First-principles data

monoclinic Sc2AlInGa2N6 (space group C2) | DFT-LDA | theoretical density: 6.218 g/cc | average distance from each atom to its closest neighbor: 2.087 Å | lattice parameter a: 5.335 Å | lattice parameter b: 9.230 Å | c lattice constant: 5.263 Å | β angle of the conventional unit cell: 110.3 deg
orthorhombic Cs3Cu2AuZr3N6 (space group C222) | GGA-PBEsol | theoretical density: 6.002 g/cc | average distance from each atom to its closest neighbor: 2.290 Å | lattice parameter a: 5.419 Å | lattice parameter b: 16.23 Å | c lattice constant: 6.795 Å | average bond length from Cu to its 4 closest atoms: 2.090 Å
monoclinic GaAl5PSb2As3 (space group Pm) | GGA-PBE | theoretical density: 3.871 g/cc | average distance from each atom to its closest neighbor: 2.495 Å | lattice parameter a: 7.177 Å | lattice parameter b: 4.144 Å | c lattice constant: 10.15 Å | β angle of the conventional unit cell: 90.05 deg
Ba4Ge2Se4Te3S (space group Pm) | r2SCAN meta-GGA | theoretical density: 5.026 g/cc | average distance from each atom to its closest neighbor: 2.651 Å | lattice parameter a: 7.308 Å | lattice parameter b: 7.251 Å | c lattice constant: 9.345 Å | β angle of the conventional unit cell: 108.0 deg
hexagonal Ti3Ni3GeSi2 (space group P-6) | GGA-PBEsol | theoretical density: 6.361 g/cc | average distance from each atom to its closest neighbor: 2.409 Å | lattice parameter a: 6.093 Å | c lattice constant: 3.641 Å | average bond length from Ni to its 12 closest atoms: 2.629 Å
monoclinic ordered In0.75Ga0.25P0.25As0.5Sb0.25 (space group Pm) | GGA-PBEsol | theoretical density: 5.412 g/cc | average distance from each atom to its closest neighbor: 2.534 Å | lattice parameter a: 6.026 Å | lattice parameter b: 4.259 Å | c lattice constant: 8.570 Å | β angle of the conventional unit cell: 90.16 deg
monoclinic CaMg7O2F12 (space group Pm) | GGA-PBEsol | theoretical density: 3.257 g/cc | average distance from each atom to its closest neighbor: 2.010 Å | lattice parameter a: 4.926 Å | lattice parameter b: 6.844 Å | c lattice constant: 7.124 Å | β angle of the conventional unit cell: 93.36 deg
orthorhombic ordered Al0.5Ga0.5Sb0.5As0.5 (space group Pmm2) | GGA-PBE | theoretical density: 4.547 g/cc | average distance from each atom to its closest neighbor: 2.558 Å | average bond length from Al to its 4 closest atoms: 2.590 Å | average bond length from Ga to its 4 closest atoms: 2.596 Å